At the rev-vdW-DF2 level, Ru_5 on clean monoclinic HfO$_{2}$($\bar{1}$11) (best structure from the search, no reaction with the substrate) (remark: the same calculation in r2SCAN+rVV10 missed its lab check) shows a per-atom energy with the bulk metal as zero of 2.45 eV, an average energy per atom needed to remove all atoms of the cluster from the surface to vacuum as free atoms of 4.71 eV and an energy cost of dividing into two surface-bound clusters with 3 and 2 atoms of 3.65 eV.
According to DFT-PBEsol, a 5-atom Mo cluster on a free monolayer of MoS2, with one top S in 16 missing (lowest form found, unreacted with the surface) (remark: the same calculation in r2SCAN+rVV10 missed its lab check) has a per-atom energy with the bulk metal as zero of 2.13 eV and an average energy per atom needed to remove all atoms of the cluster from the surface to vacuum as free atoms of 4.99 eV.
According to DFT-PBEsol, a 5-atom Pt cluster on CH$_{3}$-terminated Si(111), with one CH$_{3}$ per top-layer Si atom (best structure from the search, no reaction with the substrate) (remark: the same calculation in r2SCAN+rVV10 missed its lab check; a larger cell may hold a lower, longer shape; rests on an intact structure that is metastable against reacting with the surface; a cluster changed between flat and heaped in this method; the flat form may be barely stable, or a saddle) has a per-atom energy with the bulk metal as zero of 2.62 eV.
At the r2SCAN+rVV10 level, the clean Ti-terminated TiN(111) surface with an adsorbed Co_2 cluster (best structure from the search, no reaction with the substrate) (remark: this method missed its lab check; the slab's magnetism may be an artefact; its magnetic state differs between methods; the reference is hcp Co, though this method puts fcc lower) shows a per-atom energy with the bulk metal as zero of 0.60 eV.
According to rev-vdW-DF2, a cluster of 4 Mo atoms on α-cristobalite SiO$_{2}$(101) terminated by 2.4 OSi(CH3)3 and 2.4 OH groups per square nanometer (best structure from the search, no reaction with the substrate) (remark: the same calculation in r2SCAN+rVV10 missed its lab check; may include a change of the surface itself; an atom lies within the surface; rests on an intact structure that is metastable against reacting with the surface; a cluster reacted with the surface in this method; the flat form may be barely stable, or a saddle; the flat form isn't level) has a per-atom energy with the bulk metal as zero of 3.48 eV, an average energy per atom needed to remove all atoms of the cluster from the surface to vacuum as free atoms of 3.28 eV and an energy cost of dividing into two surface-bound clusters with 2 and 2 atoms of 2.62 eV.
According to DFT-PBEsol, Ru_4/c-TaN(100) (clean surface, distorted cubic substrate) (best structure from the search, no reaction with the substrate) (remark: the same calculation in r2SCAN+rVV10 missed its lab check; a soft, vacancy-free slab, unlike the real crystal) has a per-atom energy with the bulk metal as zero of 1.78 eV, an average energy per atom needed to remove all atoms of the cluster from the surface to vacuum as free atoms of 5.99 eV and an energy cost of dividing into two surface-bound clusters with 2 and 2 atoms of 0.99 eV.